Calculated properties

| Formula | Space group | System | Theory | Result |
|---|---|---|---|---|
| HfO2 | Pca21 | Li on Hf's site | r2SCAN with HSE06 band edges | number of unpaired spins in charge state +1 0.00; number of unpaired spins in charge state 0 1; number of unpaired spins in charge state -1 0.00; number of unpaired spins in charge state -3 0.00 |
| Ca3Si2P4(1 0 -1) surface | P21/c | top layer Si, then SiP | r²SCAN | calculated surface bandgap Eg 1.14 eV |